Formula & Symmetry & Theory & Shear modulus [GPa] & E-modulus [GPa] & Transverse contraction ratio & Mass density [g/cm^3] & Modulus of hydrostatic compression [GPa] & A^U \\
\hline
Ti$_5$Ga$_2$N$_3$ & R-3m, #166 & DFT-r2SCAN & 122 & 301 & 0.23 & 5.72 & 184 & 0.09 \\
Zn$_3$Mg$_9$Ba & C2/m, #12 & DFT-r2SCAN & 27.6 & 67.5 & 0.22 & 3.16 & 40.6 & 0.65 \\
PaHSeBr & R3m, #160 & r2SCAN+rVV10 & 21.2 & 53.2 & 0.26 & 7.15 & 29.1 & 4.0 \\
ZrTiCu2Ge4 & P4mm & DFT-r2SCAN & 77.0 & 192 & 0.25 & 7.37 & 126 & 0.26 \\
Zr$_2$Si$_2$TeS & P4mm, #99 & DFT-r2SCAN & 60.9 & 143 & 0.17 & 5.53 & 59.7 & 1.8 \\
CaBa$_2$SeO$_6$ & Fm-3m, #225 & DFT-r2SCAN & 75.1 & 187 & 0.25 & 5.89 & 123 & 0.00 \\
TiNaO$_2$ & C2/m, #12 & r2SCAN+U & 68.7 & 172 & 0.25 & 3.87 & 110 & 0.88 \\
SrAgAl & P21/c & DFT-r2SCAN & 16.9 & 44.7 & 0.32 & 4.77 & 41.5 & 1.2 \\
Y3Ga3Ge & Imm2 & DFT-r2SCAN & 56.1 & 136 & 0.21 & 5.80 & 76.8 & 0.24 \\
NaMgSO$_4$F & C2/c, #15 & DFT-r2SCAN & 39.5 & 99.1 & 0.25 & 2.95 & 65.2 & 0.69 \\
Pd$_5$ZrSi & P4/mmm, #123 & DFT-r2SCAN & 66.2 & 177 & 0.34 & 9.86 & 183 & 0.26 \\
Sn5GeSe6 & C2/m & r2SCAN+rVV10 & 33.2 & 83.0 & 0.25 & 6.06 & 55.7 & 2.2 \\
Ti$_{2}$Fe$_{2}$IrPtGa$_{2}$ & P$\bar{4}$m2 & DFT-r2SCAN & 83.6 & 217 & 0.30 & 11.1 & 180 & 0.83 \\
FeCrB$_2$ & Amm2, #38 & DFT-r2SCAN & 206 & 498 & 0.21 & 6.54 & 283 & 0.10 \\
Zn$_5$Pt$_6$Hf & Cmmm, #65 & DFT-r2SCAN & 73.1 & 195 & 0.33 & 15.7 & 196 & 0.45 \\
GaCu$_2$HoSr$_2$O$_7$ & Ima2, #46 & DFT-r2SCAN & 64.5 & 165 & 0.28 & 6.45 & 122 & 0.26 \\
Zn$_2$Th & P6/mmm, #191 & DFT-r2SCAN & 32.5 & 85.9 & 0.32 & 9.37 & 76.1 & 1.4 \\
Pd$_{12}$La$_4$Si & Im-3m, #229 & DFT-r2SCAN & 26.0 & 72.8 & 0.40 & 9.80 & 124 & 0.29 \\
InZnZrSc & Pmmm, #47 & DFT-r2SCAN & 49.7 & 125 & 0.26 & 6.45 & 87.5 & 1.1 \\
Y4Ru2CuZn & R-3m & DFT-r2SCAN & 36.6 & 97.3 & 0.33 & 6.97 & 95.1 & 0.02 \\
Y4Rh2Ir & R-3m & DFT-r2SCAN & 36.3 & 96.3 & 0.33 & 7.93 & 93.4 & 1.3 \\
Co$_2$CaSiB & I4mm, #107 & DFT-r2SCAN & 72.0 & 169 & 0.17 & 4.78 & 71.8 & 1.7 \\
Ag$_3$MgCa$_4$ & P4/mmm, #123 & DFT-r2SCAN & 12.3 & 33.0 & 0.34 & 4.00 & 35.2 & 0.14 \\
Bi$_2$TmO$_4$Br & P4/mmm, #123 & DFT-r2SCAN & 43.9 & 111 & 0.26 & 8.87 & 68.7 & 1.5 \\
MoIn$_2$SbO$_8$ & Cmmm, #65 & r2SCAN+U & 87.1 & 228 & 0.31 & 6.54 & 191 & 2.0 \\
MoVN$_2$ & P6$_3$/mmc, #194 & DFT-r2SCAN & 216 & 522 & 0.21 & 7.64 & 295 & 0.07 \\
WTiCa$_2$O$_6$ & P2$_1$/c, #14 & r2SCAN+U & 87.0 & 226 & 0.30 & 5.83 & 187 & 0.48 \\
AgBiF4 & P4/mmm & DFT-r2SCAN & 26.4 & 71.3 & 0.35 & 7.16 & 79.4 & 0.65 \\
Fe$_3$Rb$_5$O$_6$ & I-42d, #122 & r2SCAN+U & 13.5 & 36.7 & 0.36 & 4.13 & 41.6 & 1.3 \\
GaInCaBa & F-43m, #216 & DFT-r2SCAN & 16.6 & 42.4 & 0.28 & 4.76 & 31.7 & 0.20 \\
AgLaOTe & P4/nmm, #129 & DFT-r2SCAN & 32.8 & 84.7 & 0.29 & 7.24 & 65.6 & 0.31 \\
V2W4Mo & P1 & DFT-r2SCAN & 117 & 309 & 0.31 & 14.7 & 278 & 0.20 \\